Computed values

formula; space group; theory; result
EuInN; P4/nmm; r²SCAN; "absolute value of the nuclear quadrupole coupling constant of nitrogen 1.86 MHz; frequency of the uppermost N NQR line 1.39 MHz"
GdThPd2; Amm2, no. 38; r²SCAN; "absolute value of the nuclear quadrupole coupling constant of thorium 703 MHz; frequency of the uppermost Th NQR line 197 MHz"
La2Ag3InAl4; P-4m2, no. 115; r²SCAN; "absolute value of the nuclear quadrupole coupling constant of indium 176 MHz; frequency of the uppermost In NQR line 29.3 MHz"
LaSc2MgCu4; R-3m; r²SCAN; "absolute value of the nuclear quadrupole coupling constant of scandium 26.5 MHz; frequency of the uppermost Sc NQR line 5.68 MHz; Vzz(Mg) -0.16 ×10²¹ V/m²; Mg quadrupolar asymmetry parameter ηQ 0.00; absolute value of the nuclear quadrupole coupling constant of magnesium 0.749 MHz; frequency of the uppermost Mg NQR line 0.225 MHz"
KLiFe2P2; P4mm, no. 99; r²SCAN; "absolute value of the nuclear quadrupole coupling constant of lithium 0.145 MHz; frequency of the uppermost Li NQR line 0.073 MHz; Vzz(Fe) -3.31 ×10²¹ V/m²; Fe quadrupolar asymmetry parameter ηQ 0.49"
TlScGeI6; P312; r2SCAN+rVV10; "absolute value of the nuclear quadrupole coupling constant of iodine 417 MHz; frequency of the uppermost I NQR line 123 MHz"
La4ZnGaO; Cmcm, no. 63; r²SCAN; "absolute value of the nuclear quadrupole coupling constant of gallium 14.2 MHz; frequency of the uppermost Ga NQR line 7.08 MHz; Vzz(O) 2.65 ×10²¹ V/m²; O quadrupolar asymmetry parameter ηQ 0.00; absolute value of the nuclear quadrupole coupling constant of oxygen 1.64 MHz; frequency of the uppermost O NQR line 0.493 MHz"
Ba3Ca2Sb3; P63/mcm, no. 193; r2SCAN+rVV10; "absolute value of the nuclear quadrupole coupling constant of calcium 0.033 MHz; frequency of the uppermost Ca NQR line 0.007 MHz; Vzz(Sb) -13.0 ×10²¹ V/m²; Sb quadrupolar asymmetry parameter ηQ 0.45; absolute value of the nuclear quadrupole coupling constant of antimony 171 MHz; frequency of the uppermost Sb NQR line 49.4 MHz"
Mg14CrVO16; Pmmm, no. 47; r2SCAN+U; "absolute value of the nuclear quadrupole coupling constant of vanadium 3.28 MHz; frequency of the uppermost V NQR line 0.665 MHz"
Ag2FeGeSe4; Pmn21, no. 31; r²SCAN; "absolute value of the nuclear quadrupole coupling constant of germanium 4.35 MHz; frequency of the uppermost Ge NQR line 0.687 MHz"
RbH2SBr; Pmma; r2SCAN+rVV10; "absolute value of the nuclear quadrupole coupling constant of hydrogen 0.129 MHz; frequency of the uppermost H NQR line 0.102 MHz; Vzz(S) -19.7 ×10²¹ V/m²; S quadrupolar asymmetry parameter ηQ 0.68; absolute value of the nuclear quadrupole coupling constant of sulfur 33.0 MHz; frequency of the uppermost S NQR line 17.7 MHz"
CaNi2Al9; I41/amd, no. 141; r²SCAN; "absolute value of the nuclear quadrupole coupling constant of nickel 2.41 MHz; frequency of the uppermost Ni NQR line 1.21 MHz"
Ti2MoNi; P4/mmm, no. 123; r²SCAN; "absolute value of the nuclear quadrupole coupling constant of molybdenum 3.21 MHz; frequency of the uppermost Mo NQR line 0.964 MHz; Vzz(Ni) -3.11 ×10²¹ V/m²; Ni quadrupolar asymmetry parameter ηQ 0.00; absolute value of the nuclear quadrupole coupling constant of nickel 12.2 MHz; frequency of the uppermost Ni NQR line 6.08 MHz"
RbLuBeS3; Cmcm; r²SCAN; "absolute value of the nuclear quadrupole coupling constant of lutetium 899 MHz; frequency of the uppermost Lu NQR line 192 MHz; Vzz(Be) -0.42 ×10²¹ V/m²; Be quadrupolar asymmetry parameter ηQ 0.42; absolute value of the nuclear quadrupole coupling constant of beryllium 0.532 MHz; frequency of the uppermost Be NQR line 0.274 MHz"
Au9ZnIn2; P-1; r²SCAN; "absolute value of the nuclear quadrupole coupling constant of indium 203 MHz; frequency of the uppermost In NQR line 33.7 MHz"
Zr6CoZn2; P-62m, no. 189; r²SCAN; "absolute value of the nuclear quadrupole coupling constant of zinc 19.1 MHz; frequency of the uppermost Zn NQR line 5.72 MHz"
ScGa; Cmcm; r²SCAN; "absolute value of the nuclear quadrupole coupling constant of gallium 10.8 MHz; frequency of the uppermost Ga NQR line 6.00 MHz"
Cs2MnV2O6Br2; Cmm2; r2SCAN+U; "absolute value of the nuclear quadrupole coupling constant of manganese 70.6 MHz; frequency of the uppermost Mn NQR line 20.9 MHz; Vzz(V) 3.80 ×10²¹ V/m²; V quadrupolar asymmetry parameter ηQ 0.92; absolute value of the nuclear quadrupole coupling constant of vanadium 4.78 MHz; frequency of the uppermost V NQR line 0.930 MHz"
K2VCl4F2; C2/m; r2SCAN+U+rVV10; "absolute value of the nuclear quadrupole coupling constant of vanadium 0.227 MHz; frequency of the uppermost V NQR line 0.044 MHz; Vzz(Cl) 10.7 ×10²¹ V/m²; Cl quadrupolar asymmetry parameter ηQ 0.15; absolute value of the nuclear quadrupole coupling constant of chlorine 21.1 MHz; frequency of the uppermost Cl NQR line 10.6 MHz"
SrCrMnP2; I-4m2, no. 119; r²SCAN; "absolute value of the nuclear quadrupole coupling constant of chromium 7.52 MHz; frequency of the uppermost Cr NQR line 3.76 MHz; Vzz(Mn) 3.80 ×10²¹ V/m²; Mn quadrupolar asymmetry parameter ηQ 0.00; absolute value of the nuclear quadrupole coupling constant of manganese 30.3 MHz; frequency of the uppermost Mn NQR line 9.09 MHz"
SrCr2As2; I4/mmm; r²SCAN; "absolute value of the nuclear quadrupole coupling constant of chromium 7.71 MHz; frequency of the uppermost Cr NQR line 3.86 MHz; Vzz(As) 6.92 ×10²¹ V/m²; As quadrupolar asymmetry parameter ηQ 0.00; absolute value of the nuclear quadrupole coupling constant of arsenic 52.1 MHz; frequency of the uppermost As NQR line 26.0 MHz"
RbAsP2O8; P-3; r²SCAN; "absolute value of the nuclear quadrupole coupling constant of arsenic 3.39 MHz; frequency of the uppermost As NQR line 1.70 MHz; Vzz(P) -5.77 ×10²¹ V/m²; P quadrupolar asymmetry parameter ηQ 0.00"
CaV2O6; C2/m, no. 12; r²SCAN; "absolute value of the nuclear quadrupole coupling constant of vanadium 5.76 MHz; frequency of the uppermost V NQR line 1.14 MHz"
ZnCrAs2O7; P21/c; r2SCAN+U; "absolute value of the nuclear quadrupole coupling constant of chromium 11.7 MHz; frequency of the uppermost Cr NQR line 6.45 MHz"